DFT results

Task: estimate the r²SCAN result for triclinic In3Al8SbP12 (P1, #1).
Answer: calculated band gap 0.5 eV

Task: estimate the r²SCAN result for tetragonal Sc4Ga2O (I4/mmm, #139).
Answer: elongation of the equilibrium shape 1, flatness of the equilibrium shape 1.28, share of the equilibrium shape on its main form of face 30 %, mean surface energy of the equilibrium shape 1.262 J/m², formation energy of a 5 nm particle -1.158 eV per atom and sphericity of the equilibrium shape 0.93

Q: What does r²SCAN give for hexagonal BiInO2 (P63/mmc, #194)?
A: The elongation of the equilibrium shape is 1.2, the flatness of the equilibrium shape is 1, the share of the equilibrium shape on its main form of face is 39 %, the mean surface energy of the equilibrium shape is 0.78 J/m², the formation energy of a 5 nm particle is -1.254 eV per atom and the sphericity of the equilibrium shape is 0.94.

Q: What does HSE give for AgHg2GaTe4 (I-42m)?
A: The calculated least direct gap is 0.61 eV.